Ti2Co4AgAl [Cmmm], (1 0 0) facet, film thickness 12.1 Å by PBEsol => density of states within about 0.2 eV of the Fermi level 0.607 states/eV per atom
TiWSi4 [F222], (110) surface, 8.1 Å film by PBE => density of states within about 0.2 eV of the Fermi level 0.500 states/eV per atom
AgCuIn4 [I422], (1 0 0) facet, film thickness 13.5 Å by PBEsol => density of states within about 0.2 eV of the Fermi level 0.419 states/eV per atom
Nb2CN [P3m1], (11-20) facet, film thickness 4.9 Å by PBEsol => density of states within about 0.2 eV of the Fermi level 0.367 states/eV per atom
YPd2Sb2 [P4/nmm], (1 0 0) facet, film thickness 8.9 Å by r2SCAN+rVV10 => density of states within about 0.2 eV of the Fermi level 0.342 states/eV per atom
bcc Ta, (1 1 0) facet, film thickness 13.9 Å by LDA => density of states within about 0.2 eV of the Fermi level 1.274 states/eV per atom
Sc2VN3 [P-3m1], (10-10) surface, 10.7 Å film by r2SCAN+D3(BJ) => density of states within about 0.2 eV of the Fermi level 0.379 states/eV per atom
WMo3N2 [Imm2], (1 0 0) facet, film thickness 6.3 Å by RPBE (remark: doubtful) => density of states within about 0.2 eV of the Fermi level 0.657 states/eV per atom
trigonal FeGa2S4, two-dimensional (2D) nanosheet, 2 monolayers by LDA => density of states within about 0.2 eV of the Fermi level 0.590 states/eV per atom, spin polarisation near the Fermi level -46.97 %, largest spin moment on one atom 3.159 μB
Co, (110)-oriented film, thickness ≈ 8 Å, Cu substituted for the outermost Co by PBE => density of states within about 0.2 eV of the Fermi level 1.006 states/eV per atom, spin polarisation near the Fermi level -69.63 %, largest spin moment on one atom 1.689 μB
ε-TaN [P-62m], (10-10) facet, film thickness 6.0 Å by PBEsol => density of states within about 0.2 eV of the Fermi level 0.543 states/eV per atom
Cu4Al3 [R-3m] by r2SCAN => density of states within about 0.2 eV of the Fermi level 0.296 states/eV per atom